Task: estimate the transition-state theory on ωB97M-V//r2SCAN+rVV10 (no better than guessing on published processes) result for the initial uptake of tricarbonyl(trimethylenemethane)ruthenium after the inhibitor acetic acid (100 Pa; a layer with a one-molecule gap in each cell wherever it stays) on Si(100)-(2×1), with one H on each dimer atom versus amorphous SiO2 with 4.1 OH per nm² (precursor at 10 Pa) (remark: r2SCAN+rVV10 missed its lab check on sticking probabilities; first steps on ideal surfaces, not a film's selectivity; one patch of a glass that a learned potential made; the limits are for a further step that takes 1 s or no time; the reference surface relaxed to a lower form; the slab has a lower form; this approach missed its lab check on selectivity; uptake on H-terminated Si is rough).
Answer: lower limit of log10 of the uptake rate on H-terminated Si over that on SiO2 (250 °C) -2.5 and upper limit of log10 of the uptake rate on H-terminated Si over that on SiO2 (250 °C) -0.2